First-principles data

Formula & Symmetry & System & Method & Remark & Result \\
\hline
first transition state in the aqueous oxidation of the Si-Si bond of SiH(OSiH3)2-SiH3 (a cluster model of silicon's native oxide) by peracetic acid with HF & - & 3 further explicit waters, etchant at 1 mol/L, its parts already together, multistep oxidation; at this point: Si-O forms and 3 H transfers & ωB97M-V/SMD//B3LYP-D4 & - & Si-Si Wiberg bond order (bond to the leaving group) 0.94; intrinsic atomic orbital charge on the central Si 1.18 e; intrinsic atomic orbital charge on the leaving Si 0.34 e; Si-O Wiberg bond order (forming bond) 0.27 \\
hydroxylated monoclinic HfO$_{2}$(-111) slab carrying 2.3 bridging and 2.3 terminal OH groups per square nanometer & - & band of the Si-O stretch of O bonded to Hf and Si (one mode per cell) at the reacting site after the step O-H* + SiCl4 → O-SiCl3* + HCl, 1.3 nm² cell & r2SCAN+rVV10 & such values missed their lab check in r2SCAN+rVV10; the product may have lower forms & harmonic wavenumber 911 cm-1; harmonic wavenumber with D in place of H 908 cm-1 \\
regular aluminum–oxygen bond near the interface of Al$_{2}$O$_{3}$ on GaN(0001) & - & 1.1 Å into the amorphous Al2O3 from interface 2, the N face, (000-1), of GaN against Al2O3, total charge 0, reaction: Al-O + H2 → Al-H + H-O & HSE06 & one path at one site in one model; not checked against measurements & energy of the initial state relative to the neutral site alone and H2 in the gas 0.82 eV; energy of the transition state relative to the neutral site alone and H2 in the gas 2.45 eV; energy of the final state relative to the neutral site alone and H2 in the gas 2.09 eV \\
amorphous Si$_{36}$F$_{8}$O$_{68}$ representing fluorosilicate glass (SiOF) with 7 at.% F & - & reaction Si-F + H2S → Si-SH + HF of one molecule with one Si-F bond, at one 1.58 Å bond picked as typical, with the attacked Si bonded to F at 1.58, O at 1.60, O at 1.62 and O at 1.62 Å, and the leaving F to 1 Si & transition-state theory on r2SCAN+rVV10 & not checked against measurements; the glass is a bond-switching model; no tunnelling or back reaction & log10 of the prefactor in s⁻¹ (including the zero-point term, 900 °C) 11.4 \\
bilayer of BiTeBr (Te-Bi-Br from the bottom) sliding from AbC AcB to AbC BaC stacking & - & sites lettered from the bottom, anions in capitals & r2SCAN+rVV10 & not checked against measurements & magnitude of the electrostatic potential step across a lone BiTeBr layer on this lattice 0.798 V; change in the electrostatic potential step (vacuum above minus below) 0.6 mV; switchable 2D polarization (half the magnitude of the change in the vertical dipole per area) 0.002 pC/m; interlayer binding energy (in AbC BaC stacking) 13.21 meV/Å²; sliding barrier (out of AbC BaC stacking) 21.50 meV per unit cell; sliding barrier per area (out of AbC BaC stacking) 1.358 meV/Å² \\
O vacancy near the interface of amorphous Al$_{2}$O$_{3}$ on the (001) surface of bixbyite In$_{2}$O$_{3}$ & - & 2.5 Å into the bixbyite In2O3 from interface 2, at a site bonded to 4 In & HISS & one site in one model; the same calculation in HSE06 missed its lab check & effective correlation energy U (charge +1) 0.03 eV \\
Pt(111)-electrode/monoclinic HfO$_{2}$(010)/Pt(111)-electrode structure & - & Hf atom (bonded to 4 O at 1.97 to 2.08 Å, 1 Pt at 2.67 Å and 1 N at 2.74 Å; bonded to the added N; 2.5 Å into the monoclinic HfO2(010) from the electrode's outer plane) at interstitial N (1.2 Å outside the electrode's outer plane) in a stack & r2SCAN ΔSCF & atoms' shifts narrowly missed their lab check; one small model of the interface; the shift's zero is unsure by a few tenths of an eV; the frozen core made Hf's shifts 21% too large in test molecules & core-level Hf 4f binding-energy shift (relative to the mean line 3 to 5.5 Å from the metal in the monoclinic HfO2(010) without the defect) -0.43 eV \\
fivefold-coordinated site on CrF$_{3}$(01-12) & - & reaction Cr* + 3 F* + 2 SiCl4(g) → Cr vacancy + CrFCl2(g) + 2 SiFCl3(g) at a top Cr atom (originally bonded to 5 F), 1.27 nm² cell & RPBE//r2SCAN+rVV10 & r2SCAN+rVV10 missed its lab check on which materials etch; includes a rearrangement of the surface & overall reaction energy per atom removed 1.99 eV \\
initially bare Ru(10-10), after adsorbing 2.2 Br per nm² & - & reaction HBr(g) → Br(surface) + 1/2 H2(g), 0.92 nm² cell & rev-vdW-DF2//r2SCAN+rVV10 & r2SCAN+rVV10 missed its lab check; its electronic state is in doubt; r2SCAN+rVV10's magnetism here may be an artefact & mean reaction energy (from zero up to this coverage) -2.07 eV \\
SiH3SiH2SiH2 adsorbed on Si-terminated MnP-type RhSi(011) (axes b < a < c) precovered with 4.4 CH2CHCH2 per nm² & - & 1.58 nm² cell & rev-vdW-DF2 & this method missed its lab check on clean surfaces; a bond is so stretched that an adsorbate may be little more than its pieces; the layer rearranges into a higher form than its reference, and a lower one may exist & formation energy (against SiH4(g) and H2(g)) -1.27 eV; change in adsorption energy from the clean surface (positive if weaker) 0.57 eV \\
α-Al$_{2}$O$_{3}$ & No. 167 & N$_{\mathrm{O}}$–Hf$_{\mathrm{Al}}$ complex, charge -1, spin 1/2, about C1 symmetry, nucleus: O with 3 Al at 1.81 to 2.05 Å and 1 Hf at 2.21 Å, 2.21 Å from the atom with the most spin & HSE06 & the sign means little, as η is near 1 & quadrupole coupling eQVzz/h of ¹⁷O 2.43 MHz; field-gradient asymmetry η 0.95 \\
bare TiN(100) & - & ordered monolayer of the phosphonic acid C6H6F9O3P (R-PO(OH)2 → RPO3H* + ½ H2, R = 1H,1H,2H,2H-perfluorohexyl), 3.74 molecules per nm², 2 per cell & optB88-vdW on rev-vdW-DF2 geometries & this kind of calculation missed its lab check; such changes were mostly too negative; noisy by about 0.05 eV & change in work function on coating 2.20 eV \\
bare (110) facet of RuO$_{2}$ & - & etch step CF4(g) → CF3 (on 1 Ru) + F (on 1 Ru), where the CF3 is held only through its F, with no bond from its C to the surface (CF4 breaking its C-F bond), 1.18 nm² cell & r2SCAN+rVV10 & not checked against measurements; a far lower form of the product probably exists; r2SCAN+rVV10's magnetism here may be an artefact & reverse barrier 0.09 eV \\
3C-SiC & F-43m & interstitial Si, net spin 1 μB at charge +3 and 2 μB at charge +2 & DD-r2SCAN & the spin is unsure; depends on the cell's size & mass-weighted displacement ΔQ between the charge states (+3/+2) 0.38 amu^½ Å; largest displacement of an atom between the charge states (+3/+2) 0.03 Å \\
alpha-Ga$_{2}$O$_{3}$ & - & Li$_{\mathrm{Ga}}$ & HSE06 & a charge may not be stable; a further charge may be stable & highest stable charge 3 e \\
Ge(100)-(2×1), with one OH and one H on each dimer, and every OH on the same side of the row & - & Al atom (in C2H6Al; bonded to 2 C, and to 2 O of the surface) of the adsorbed product of the step O-H* + AlMe3 → O-AlMe2* + CH4, coverage 0.78 per nm² & HSE06 ΔSCF on r2SCAN+rVV10 geometries & its lab check passed, but had no case like this; its calibration, in a metal, may not carry over; the product may have lower forms & core-level Al 2p3/2 binding energy (from the vacuum level of the adsorbate-free surface, calibrated to one measured line) 77.26 eV \\
InGaZnO$_{4}$ quenched into the amorphous state at 3 K ps⁻¹ & - & O atom (bonded to 2 In and 2 Zn at 1.96 to 2.20 Å), defect-free, quenched sample 6 & HSE06 on r2SCAN geometries & such values missed their lab check; a learned potential made the glass & quadrupole coupling C_Q of ¹⁷O 3.65 MHz \\
α-cristobalite SiO$_{2}$(101) with 4.9 F atoms per nm² & - & ligand transfer F* + Ga(NMe2)3 → NMe2* + GaF(NMe2)2, which hands NMe2 to a top Si atom (originally bonded to 3 O and 1 F), 1.63 nm² cell & ωB97M-V//r2SCAN+rVV10 & r2SCAN+rVV10 missed its lab check on barriers; a lower path may exist & activation barrier (from the adsorbed state) 0.36 eV; transition-state energy (relative to the separated reactants) -0.36 eV; reverse barrier (from the adsorbed products) 0.45 eV; overall barrier (largest rise from any state to a later one, desorption included) 0.71 eV \\
amorphous multicomponent oxide with In, Ga and Zn cations in a mole ratio of 2:3:1 & - & O atom (neighbours Zn at 1.90 Å (which has 4 O), Ga at 2.06 Å (5 O), In at 2.15 Å (6 O), In at 2.33 Å (6 O)), defect-free, quenched sample 6, rearranged to a lower form, 1 eV broadening, energy scale calibrated to ZnO's measured peak & r2SCAN with a full core hole & not checked against measurements; a learned potential made the glass & peak cross-section of the O K-edge absorption (1st of 3 peaks) 1.21 Mb; peak cross-section of the O K-edge absorption (2nd of 3 peaks) 0.79 Mb; peak cross-section of the O K-edge absorption (3rd of 3 peaks) 0.37 Mb \\
the reaction SiCl2F2* → SiClF2* + Cl* on Co/Si-terminated CoSi2(110) & - & - & harmonic transition-state theory on r2SCAN+rVV10//rev-vdW-DF2 & the same calculation in rev-vdW-DF2 missed its lab check on barriers & log10 of the forward rate constant in s⁻¹ (200 °C) 6.4; log10 of the forward rate constant in s⁻¹ (300 °C) 7.4; log10 of the forward rate constant in s⁻¹ (400 °C) 8.0; log10 of the backward rate constant in s⁻¹ (300 °C, per site at unit coverages) -0.1; log10 of the reaction probability per collision from the gas (300 °C) -5.3 \\
amorphous multicomponent oxide with In, Ga and Zn cations in a mole ratio of 1:1:2 & - & O atom (neighbours Ga at 1.95 Å (which has 4 O), Zn at 2.05 Å (4 O), Ga at 2.14 Å (3 O), Ga at 2.19 Å (5 O); 2.92 Å from the defect) at an O vacancy (charge 0; the missing O was bonded to 2 Ga and 1 Zn; nearest metals Ga at 1.5 Å, Ga at 1.8 Å, Ga at 3.2 Å, Zn at 3.3 Å and Zn at 3.4 Å), 1 eV broadening, energy scale calibrated to ZnO's measured peak & r2SCAN with a full core hole & such values missed their lab check; a learned potential made the glass; includes a lasting rearrangement of the glass & onset of the O K-edge absorption (where the cross-section reaches 0.25 Mb) 532.37 eV; centroid of the O K-edge absorption (over 528 to 548 eV) 538.20 eV; peak energy of the O K-edge absorption (1st of 4 peaks) 534.2 eV; peak energy of the O K-edge absorption (2nd of 4 peaks) 539.1 eV; peak energy of the O K-edge absorption (3rd of 4 peaks) 542.4 eV; peak energy of the O K-edge absorption (4th of 4 peaks) 544.7 eV \\
gaseous SbOCl3 & - & name: trichlorooxoantimony & binary-encounter-Bethe (BEB) theory on G0W0 levels//ωB97X-D3(BJ) & this method missed its lab check & peak total electron-impact ionization cross section 14.8 Å² \\
amorphous HfO2 on amorphous SiO2 & - & Hf atom (bonded to 6 O at 1.97 to 2.73 Å; 2.1 Å from the defect's centre; 4.8 Å into the amorphous HfO2 from the other interface) at an O vacancy (charge +1; spin moment 1 μB; 5.5 Å into the amorphous HfO2 from the interface) in a stack & HSE06 ΔSCF & atoms' shifts narrowly missed their lab check; one small model of the interface; the mean of any spin-split line; the frozen core made Hf's shifts 21% too large in test molecules & core-level Hf 4f binding-energy shift (relative to the same atom without the defect) -0.24 eV \\
HF$_{2}$⁻-induced rupture of the Si–Si bond in the model silicon cluster SiF$_{3}$-SiF$_{3}$ in water & - & 3 further explicit waters, etchant at 1 mol/L, associative path & ωB97M-V/SMD//B3LYP-D4 & this method missed its lab check; no saddle was found, so a constrained structure stands in for it & electronic energy of the first transition state relative to the separated reactants (Si-F forms) -82.7 kJ/mol \\
amorphous In-Zn oxide (In:Zn = 5:1) & - & In atom (bonded to 6 O; to 5 O without the defect; 2.70 Å from the defect) at interstitial H (charge -1; as a hydroxyl; nearest metals In at 2.4 Å, In at 2.7 Å, In at 2.8 Å, In at 2.8 Å and Zn at 3.2 Å) & LAK on r2SCAN geometries & such values missed their lab check, which had only other elements; a learned potential made the glass; it may ionize in a larger cell; metals trap two of the electrons, and in HSE06 such forms are almost never as stable as charge +1; includes a lasting rearrangement of the glass & quadrupole coupling C_Q of ¹¹⁵In -221 MHz \\
Br + AlH(CH$_{3}$)$_{2}$ → HBr + AlH(CH$_{2}$)(CH$_{3}$) (abstraction, gas phase) & - & - & ωB97X-D3(BJ) & - & reaction entropy at 298 K and 1 bar 20.4 J/(mol K); zero-point contribution to the reaction enthalpy -15.9 kJ/mol \\
Si-Si bond-breaking attack of HF$_{2}$⁻(aq) on the SiH(SiH$_{3}$)$_{2}$-SiH$_{3}$ cluster model of silicon & - & 4 further explicit waters, etchant at 1 mol/L, associative path & B3LYP-D4/C-PCM & this method missed its lab check & Gibbs energy rise at 25 °C (between the two points that set ωB97M-V's barrier) 136.7 kJ/mol \\
hydrogen-covered InN(000-1) & - & reaction AlCH3(g) + H* → AlH(CH3)* (insertion in a surface bond) at a surface N atom, H on three top atoms in four, 1.30 nm² cell & r2SCAN+rVV10 & not checked against measurements & activation barrier (from the adsorbed state) 1.84 eV; transition-state energy (relative to the separated reactants) -0.97 eV; reverse barrier 1.98 eV \\
Rh in place of one Al atom in the top plane of the Al/Sc-terminated Al3Sc(111) surface & - & Rh relaxes off the site & RPBE on rescaled rev-vdW-DF2 geometries & the same calculation in rev-vdW-DF2 missed its lab check on pure metals & substitution energy (Rh taken from solid Rh, Al returned to solid Al) -0.68 eV; segregation energy (from the like site 4.9 Å deep, negative if this site is favored) 0.26 eV \\
Ca$_{5}$Ti$_{4}$O$_{13}$ & No. 36 & - & PBEsol & the same calculation in r2SCAN+rVV10 missed its lab check; a very soft mode makes the permittivity uncertain along one axis; functionals disagree over twofold along one direction; the cell is polar, so this may be a frozen ferroelectric's response & static permittivity (at 0 K) 305 \\
polar Pca2_1 Hf$_{0.5}$Zr$_{0.5}$O$_{2}$(001) slab between the Ti faces of two TiN(111) electrodes shorted together & - & 8 cation planes thick, ordered alloy, rock-salt TiN strained to fit the film, abrupt single-domain model, polarization counted from cubic fluorite, with Ta in place of the metal of the electrode's first plane at its top interface, polarized away from the top interface & TASK on r2SCAN+rVV10 geometries & the same calculation in HSE06 missed its lab check; the film became distorted at an interface & electron barrier (interface that the polarization points away from) 1.22 eV; electron barrier (interface that the polarization points toward) 0.50 eV; hole barrier (interface that the polarization points away from) 4.09 eV; hole barrier (interface that the polarization points toward) 4.81 eV \\
Mo adatom defect in free-standing monolayer MoSi$_{2}$N$_{4}$ & - & - & rev-vdW-DF2 & not checked against measurements & binding energy of the free neutral atom to the sheet (positive if bound) 0.27 eV \\